First-principles data

At the DFT (PBE) level, a tetragonal OSZr(100) slab (#129) (3.6 Å thick film) shows an electron affinity (EA) of 4.36 eV. At the HSE06@PBE level, a monoclinic GaInS3(010) slab (#8) (3.8 Å thick film) shows an electron affinity (EA) of 3.64 eV. At the r2SCAN meta-GGA level, a sheet of 1T-HfSe2 (P-3m1) (2 layers) shows an electron affinity (EA) of 5.03 eV. At the DFT (PBE) level, a tetragonal ordered Hf0.5Ti0.5O2(100) slab (#119) (3.9 Å thick film) shows an electron affinity (EA) of 3.58 eV. At the DFT (PBEsol) level, a rhombohedral AlGaMgO4(11-20) slab (#160) (7.9 Å thick film) shows an electron affinity (EA) of 3.31 eV. According to DFT (PBE), the (11-20) surface of In3PAsSb (P3m1) (4.4 Å film) has an electron affinity (EA) of 3.64 eV. At the PBE0@PBE level, a TeZn(110) slab (10.9 Å thick film) shows an electron affinity (EA) of 2.97 eV. Experiment gives TeZn (cubic, F-43m) an electron affinity of 3.5 eV. According to DFT (PBEsol), a trigonal CdHgSe3Zn(11-20) slab (#156) (8.4 Å thick film) has an electron affinity (EA) of 4.45 eV. According to DFT (PBE), an orthorhombic CuLiS2(100) slab (#58) (8.8 Å thick film) has an electron affinity (EA) of 5.21 eV. At the DFT (PBE) level, a monoclinic ordered Ge0.5Si0.5O2(001) slab (#4) (14.3 Å thick film) shows an electron affinity (EA) of 5.30 eV. According to HSEsol, an AsGa(110) slab (4.0 Å thick film) has an electron affinity (EA) of 3.49 eV. When the (110) surface of AsGa (F-43m) is measured, the electron affinity is 4.07 eV (single crystal, (110) face, photoelectric threshold minus gap). At the r2SCAN+D4 level, a zinc-blende MgO(110) slab (6.5 Å thick film) shows an electron affinity (EA) of 2.42 eV. In the lab, MgO (Fm-3m) shows an electron affinity of 1.2 eV. At the r2SCAN meta-GGA level, an orthorhombic Hg3MgTe5Zn(100) slab (#44) (9.1 Å thick film) shows an electron affinity (EA) of 3.98 eV. At the SCAN level, a neutral Se vacancy in a sheet of TlGaSSe (36-atom cell) (remark: doubtful) shows an electron affinity (EA) of 4.74 eV. At the PBE+D3(BJ) level, the (001) surface of SnGe2O6 (C2/c) (10.6 Å film) shows an electron affinity (EA) of 6.13 eV. At the DFT (PBEsol) level, a rhombohedral ordered Si0.5Ge0.25Sn0.25(11-20) slab (#160) (H-terminated 8.1 Å slab) shows an electron affinity (EA) of 3.53 eV. At the DFT (PBE) level, a rhombohedral MgPbSSe(11-20) slab (#160) (8.1 Å thick film) shows an electron affinity (EA) of 3.24 eV. At the DFT-LDA level, a two-dimensional (2D) nanosheet of monoclinic BiSbSeTe2 (#12) (3 monolayers) shows an electron affinity (EA) of 4.86 eV. According to DFT (PBEsol), a trigonal AsIn2N(11-20) slab (#156) (7.7 Å thick film) has an electron affinity (EA) of 4.55 eV. At the DFT-LDA level, a trigonal Al3AsP2(11-20) slab (#156) (9.8 Å thick film) shows an electron affinity (EA) of 4.81 eV. At the HSE06 hybrid DFT level, a two-dimensional (2D) nanosheet of Mo4S3SeTe4 (remark: doubtful) shows an electron affinity (EA) of 3.30 eV. At the r2SCAN meta-GGA level, a two-dimensional (2D) nanosheet of BiSbTe3 shows an electron affinity (EA) of 4.37 eV. At the DFT (PBEsol) level, an orthorhombic LaOS(110) slab (#64) (10.7 Å thick film) shows an electron affinity (EA) of 1.78 eV. At the revPBE level, the (100) surface of ZrO2 (Pca21) (10.6 Å film) shows an electron affinity (EA) of 2.94 eV. In the lab, ZrO2 (phase not stated) shows an electron affinity of 2.4 eV. According to DFT (PBE), the (11-20) surface of Hg5SSe2Te2 (R3m) (4.5 Å film) has an electron affinity (EA) of 4.14 eV. At the HSE06@PBE level, a two-dimensional (2D) nanosheet of monoclinic ordered WS1.5Se0.5 (#8) (number of layers: 1) (remark: doubtful) shows an electron affinity (EA) of 3.55 eV. According to DFT (PBEsol), a monoclinic AsGa4P2Sb(010) slab (#8) (10.0 Å thick film) has an electron affinity (EA) of 4.32 eV. According to HSE06@PBE, an orthorhombic AsCd(010) slab (#61) (3.9 Å thick film) has an electron affinity (EA) of 3.54 eV. According to HSE06 hybrid DFT, a neutral vacant Se site (Va_Se) (next to 2 Bi and 4 Sb) in a sheet of BiSb3Se3Te3 (20-atom supercell) (remark: doubtful) has an electron affinity (EA) of 3.99 eV. At the DFT (PBE) level, the (11-20) surface of Zr2PtNiSn2 (R3m) (4.4 Å film) shows an electron affinity (EA) of 3.88 eV. At the DFT (PBEsol) level, the (001) surface of GaCl2 (Pnna) (9.5 Å film) shows an electron affinity (EA) of 3.25 eV. According to DFT (PBEsol), the (010) surface of Ca2Ge2Se3Te3 (Cm) (4.8 Å film) has an electron affinity (EA) of 3.73 eV.